The reaction MoCl5 → MoCl4* + Cl* at a full inhibitor layer of 1,3-dimethylimidazol-2-ylidene (bound by IMe → C5H7N2* + ½ H2; 3.4 per nm²) on bare W(110) surface (surface cell area 1.48 nm²) was studied in r2SCAN+rVV10 (remark: an unconfirmed saddle; the inhibitors move aside, over an unknown barrier), where its reacting Mo···Cl separation at the transition state equals 2.91 Å, its reacting Mo···W separation at the transition state equals 2.73 Å and its reacting Cl···W separation at the transition state equals 3.32 Å. Within r2SCAN+rVV10, the reaction MoO2Cl2 → MoO2Cl* + Cl* at a full inhibitor layer of methoxytrimethylsilane (bound by SiMe3(OMe) → SiC4H11O* + ½ H2; 2.6 per nm²) on bare Mo(110) surface (surface cell area 1.54 nm²) (remark: an unconfirmed saddle) is found to have a shorter forming-or-breaking Mo-Cl distance at the TS of 2.52 Å, a larger reactive Mo-Cl separation at the transition state of 2.80 Å and a reacting Mo···Mo separation at the saddle point of 2.61 Å. Within r2SCAN+rVV10, the reaction MoO2Cl2 → MoO2Cl* + Cl* at a full inhibitor layer of ethanol (bound by EtOH → C2H5O* + ½ H2; 4.7 per nm²) on bare Cu(111) (1.48 nm² cell) is found to have a reacting Mo···Cl separation at the transition state of 3.02 Å, a reacting Mo···Cu separation at the transition state of 2.87 Å and a reacting Cl···Cu separation at the transition state of 2.46 Å.